{"formula": "Ba2MnSnSe5", "sg": "Cmc21", "xc": "HSE06", "computed band gap [eV]": 0.19}
{"formula": "Pt5InGa", "sg": "P4/mmm", "xc": "r2SCAN", "computed band gap [eV]": 0.00}